First-principles data

| formula | space group | system | theory | remark | result |
|---|---|---|---|---|---|
| P1 Sb1 Sn1 Zn1 | Cc | p-type transport | HSE06 + SOC | - | Seebeck coefficient at 900 K and a carrier concentration of 1e+18 cm⁻³ 534 μV/K; Seebeck coefficient at 900 K and a carrier concentration of 1e+19 cm⁻³ 364 μV/K; Seebeck coefficient at 900 K and a carrier concentration of 1e+20 cm⁻³ 197 μV/K; Seebeck coefficient at 900 K and a carrier concentration of 1e+21 cm⁻³ 89 μV/K |
| Cs3 H5 Pt1 | P4/mbm | n-type conduction | r2SCAN + SOC | - | Seebeck coefficient at 900 K and a carrier concentration of 1e+18 cm⁻³ -681 μV/K; Seebeck coefficient at 900 K and a carrier concentration of 1e+19 cm⁻³ -483 μV/K; Seebeck coefficient at 900 K and a carrier concentration of 1e+20 cm⁻³ -287 μV/K; Seebeck coefficient at 900 K and a carrier concentration of 1e+21 cm⁻³ -107 μV/K |
| MgSeO3 | Pnma | holes | r2SCAN + SOC | - | Seebeck coefficient at 900 K and a carrier concentration of 1e+18 cm⁻³ 797 μV/K; Seebeck coefficient at 900 K and a carrier concentration of 1e+19 cm⁻³ 599 μV/K; Seebeck coefficient at 900 K and a carrier concentration of 1e+20 cm⁻³ 401 μV/K; Seebeck coefficient at 900 K and a carrier concentration of 1e+21 cm⁻³ 207 μV/K |
| Ru3 Sb2 Zr2 | R3m | n-type conduction | r2SCAN + SOC | The undoped crystal's own electrons and holes change the coefficient by 10 μV/K or more up to 10¹⁹ per cm³ at 600 K and up to 10²⁰ at 900 K, and the second set's often at heavier doping and lower temperature too. Those values, of which some even have their sign reversed, hang on the gap, and on giving electrons and holes the same relaxation time. HSE06 gives these bands a gap of 1.15 eV | Seebeck coefficient at 900 K and a carrier concentration of 1e+18 cm⁻³ 354 μV/K; Seebeck coefficient at 900 K and a carrier concentration of 1e+19 cm⁻³ 168 μV/K; Seebeck coefficient at 900 K and a carrier concentration of 1e+20 cm⁻³ -450 μV/K; Seebeck coefficient at 900 K and a carrier concentration of 1e+21 cm⁻³ -295 μV/K |
| NH4VO2(SO4)·3H2O | P21 | n-type conduction | r2SCAN + SOC | The electrons are so heavy that they may hop rather than move in bands, which the calculation assumes | Seebeck coefficient at 900 K and a carrier concentration of 1e+18 cm⁻³ -801 μV/K; Seebeck coefficient at 900 K and a carrier concentration of 1e+19 cm⁻³ -603 μV/K; Seebeck coefficient at 900 K and a carrier concentration of 1e+20 cm⁻³ -404 μV/K; Seebeck coefficient at 900 K and a carrier concentration of 1e+21 cm⁻³ -199 μV/K |
| beta-diboron trioxide | Cmc21 | n-type conduction | HSE06 + SOC | - | Seebeck coefficient at 900 K and a carrier concentration of 1e+18 cm⁻³ -686 μV/K; Seebeck coefficient at 900 K and a carrier concentration of 1e+19 cm⁻³ -490 μV/K; Seebeck coefficient at 900 K and a carrier concentration of 1e+20 cm⁻³ -309 μV/K; Seebeck coefficient at 900 K and a carrier concentration of 1e+21 cm⁻³ -181 μV/K |
| Si3C | P-4m2 | holes | r2SCAN + SOC | The undoped crystal's own electrons and holes change the coefficient by 10 μV/K or more up to 10²⁰ per cm³ at 300 K, up to 10²¹ at 600 K and up to 10²¹ at 900 K, and the second set's often at heavier doping and lower temperature too. Those values hang on the overlap, and on giving electrons and holes the same relaxation time. r2SCAN can close a real gap. HSE06 gives these bands no gap | Seebeck coefficient at 900 K and a carrier concentration of 1e+18 cm⁻³ 50 μV/K; Seebeck coefficient at 900 K and a carrier concentration of 1e+19 cm⁻³ 51 μV/K; Seebeck coefficient at 900 K and a carrier concentration of 1e+20 cm⁻³ 62 μV/K; Seebeck coefficient at 900 K and a carrier concentration of 1e+21 cm⁻³ 104 μV/K |
| gallium monotelluride | R3m | n-type conduction | r2SCAN + SOC | The undoped crystal's own electrons and holes change the coefficient by 10 μV/K or more up to 10¹⁸ per cm³ at 600 K and up to 10¹⁹ at 900 K, and the second set's often at heavier doping and lower temperature too. Those values hang on the gap, and on giving electrons and holes the same relaxation time. r2SCAN usually makes a gap too narrow. HSE06 gives these bands a gap of 0.87 eV | Seebeck coefficient at 900 K and a carrier concentration of 1e+18 cm⁻³ -196 μV/K; Seebeck coefficient at 900 K and a carrier concentration of 1e+19 cm⁻³ -371 μV/K; Seebeck coefficient at 900 K and a carrier concentration of 1e+20 cm⁻³ -206 μV/K; Seebeck coefficient at 900 K and a carrier concentration of 1e+21 cm⁻³ -83 μV/K |
| Al1 In1 S5 Sr2 | Cmc21 | p-type transport | r2SCAN + SOC | - | Seebeck coefficient at 900 K and a carrier concentration of 1e+18 cm⁻³ 807 μV/K; Seebeck coefficient at 900 K and a carrier concentration of 1e+19 cm⁻³ 609 μV/K; Seebeck coefficient at 900 K and a carrier concentration of 1e+20 cm⁻³ 412 μV/K; Seebeck coefficient at 900 K and a carrier concentration of 1e+21 cm⁻³ 222 μV/K |
| Ag2SO4 | I-42m | electrons | r2SCAN + SOC | - | Seebeck coefficient at 900 K and a carrier concentration of 1e+18 cm⁻³ -548 μV/K; Seebeck coefficient at 900 K and a carrier concentration of 1e+19 cm⁻³ -352 μV/K; Seebeck coefficient at 900 K and a carrier concentration of 1e+20 cm⁻³ -168 μV/K |
| sulfur(VI) oxide | P21/c | p-type transport | r2SCAN + SOC | - | Seebeck coefficient at 900 K and a carrier concentration of 1e+18 cm⁻³ 835 μV/K; Seebeck coefficient at 900 K and a carrier concentration of 1e+19 cm⁻³ 636 μV/K; Seebeck coefficient at 900 K and a carrier concentration of 1e+20 cm⁻³ 438 μV/K; Seebeck coefficient at 900 K and a carrier concentration of 1e+21 cm⁻³ 243 μV/K |
| Bi4 O11 V2 | Cm | n-type conduction | r2SCAN + SOC | - | Seebeck coefficient at 900 K and a carrier concentration of 1e+18 cm⁻³ -738 μV/K; Seebeck coefficient at 900 K and a carrier concentration of 1e+19 cm⁻³ -540 μV/K; Seebeck coefficient at 900 K and a carrier concentration of 1e+20 cm⁻³ -343 μV/K; Seebeck coefficient at 900 K and a carrier concentration of 1e+21 cm⁻³ -160 μV/K |